Simulation summary

## aq. reaction producing SiF$_2$(OH)(SiH$_3$) + SiH$_4$ from HF + SiF(OH)(SiH$_3$)$_2$, in pure water, 1 M undissociated molecules, continuum solvation only
ωB97M-V/SMD//B3LYP-D4 results
remark: checked against only a few measurements; the continuum hydrates HF too weakly
ΔG$_{rxn}$ at 25 °C: -162.2 kJ mol⁻¹
electronic reaction energy ΔE: -154.2 kJ mol⁻¹

## aq. reaction producing GeH$_2$Cl(GeH$_3$) + GeH$_4$ from HCl + GeH$_2$(GeH$_3$)$_2$, in pure water, 1 M undissociated molecules, continuum solvation only
ωB97M-V/SMD//B3LYP-D4 results
remark: checked against only a few measurements
ΔG$_{rxn}$ at 25 °C: -45.0 kJ mol⁻¹
electronic reaction energy ΔE: -40.9 kJ mol⁻¹

## aq. reaction producing CH$_3$COOH + Si(OH)$_2$(CH$_3$)(SiH$_3$) from CH$_3$C(O)OOH + SiH(OH)(CH$_3$)(SiH$_3$), in pure water, 1 M undissociated molecules, continuum solvation only
ωB97M-V/SMD//B3LYP-D4 results
remark: checked against only a few measurements
ΔG$_{rxn}$ at 25 °C: -445.0 kJ mol⁻¹
electronic reaction energy ΔE: -454.1 kJ mol⁻¹

## the aqueous reaction CH3C(O)OOH + SiHF2(OH) → CH3COOH + SiF2(OH)2, undissociated molecules at 1 mol/L in pure water, no explicit solvent
PBE0-D3(BJ)/SMD//B3LYP-D4 results
remark: checked against only a few measurements
ΔG$_{rxn}$ at 25 °C: -439.2 kJ mol⁻¹

## aqueous-phase reaction between H$_2$O and SiF$_3$(OAs(OH)$_2$) producing As(OH)$_3$ and SiF$_3$(OH), in pure water, 1 M undissociated molecules, continuum solvation only
ωB97M-V/SMD//B3LYP-D4 results
remark: checked against only a few measurements
ΔG$_{rxn}$ at 25 °C: -2.4 kJ mol⁻¹
electronic reaction energy ΔE: 19.3 kJ mol⁻¹

## aq. reaction producing SiH$_3$(OH) + SiF$_2$(OH)$_2$ from H$_2$O + SiF$_2$(OH)(OSiH$_3$), in pure water, 1 M undissociated molecules, continuum solvation only
ωB97M-V/C-PCM//B3LYP-D4 results
remark: checked against only a few measurements
ΔG$_{rxn}$ at 25 °C: 1.9 kJ mol⁻¹

## the aqueous reaction HF + Si(OH)3(C(SiH3)3) → SiF(OH)3 + SiH3(CH(SiH3)2), undissociated molecules at 1 mol/L in pure water, no explicit solvent
LC-ωPBE-D3(BJ)/SMD//B3LYP-D4 results
remark: checked against only a few measurements; the continuum hydrates HF too weakly
ΔG$_{rxn}$ at 25 °C: -109.3 kJ mol⁻¹

## aqueous-phase reaction of H$_3$PO$_4$ with SiF(OH)$_2$(OSiH$_3$) to form SiF(OH)$_2$(OP(O)(OH)$_2$) and SiH$_3$(OH), in pure water, 1 M undissociated molecules, continuum solvation only
ωB97M-V/SMD//B3LYP-D4 results
remark: checked against only a few measurements
ΔG$_{rxn}$ at 25 °C: 17.0 kJ mol⁻¹
electronic reaction energy ΔE: 13.4 kJ mol⁻¹

## aq. reaction producing GaCl$_2$(ONH$_2$)(H$_2$O) + H$_2$O from H$_2$O$_2$ + GaCl$_2$(NH$_2$)(H$_2$O), in pure water, 1 M undissociated molecules, continuum solvation only
DLPNO-CCSD(T)/CBS//B3LYP-D4 plus ωB97M-V/SMD solvation results
remark: checked against only a few measurements
ΔG$_{rxn}$ at 25 °C: -77.0 kJ mol⁻¹

## the aqueous reaction H3PO4 + Ti(OH)3(OSi(OH)3) → Ti(OH)3(OP(O)(OH)2) + Si(OH)4, undissociated molecules at 1 mol/L in pure water, no explicit solvent
PBE0-D3(BJ)/SMD//B3LYP-D4 results
remark: checked against only a few measurements
ΔG$_{rxn}$ at 25 °C: -9.1 kJ mol⁻¹

## aq. reaction producing SiHF(OH)(SiH$_3$) + SiH$_4$ from HF + SiH(OH)(SiH$_3$)$_2$, in pure water, 1 M undissociated molecules, continuum solvation only
r²SCAN-D4/SMD//B3LYP-D4 results
remark: checked against only a few measurements; the continuum hydrates HF too weakly
ΔG$_{rxn}$ at 25 °C: -137.8 kJ mol⁻¹

## aqueous-phase reaction between HBr and Ti(OH)$_3$(OTi(OH)$_3$) producing TiBr(OH)$_3$ and Ti(OH)$_4$, in pure water, 1 M undissociated molecules, continuum solvation only
ωB97M-V/C-PCM//B3LYP-D4 results
remark: checked against only a few measurements
ΔG$_{rxn}$ at 25 °C: -20.4 kJ mol⁻¹